Computed values

MACE-MPA-0 (machine-learned potential) run on B19 TiPd (space group Pmma), +0.5% uniaxial strain parallel to [001] finished: E_strain = 0.183 meV per atom, applied uniaxial stress (σ > 0 for tension) = 0.758 GPa